First-principles data

bare (101) surface of anatase TiO2, reaction SiH3* → SiH2* + H* (further dissociation; following SiH3(NiPr2) → SiH3* + NiPr2*; the grafted Si is bonded to one O of the surface), lateral cell area of 1.16 nm² by r2SCAN+rVV10 → QTAIM (Bader) charge of the reacting O atom at the transition state -1.51 e, QTAIM (Bader) charge of the reacting Ti atom at the transition state 2.25 e, QTAIM (Bader) charge of the reacting Si atom at the transition state 3.05 e, QTAIM (Bader) charge of the reacting H atom at the transition state -0.48 e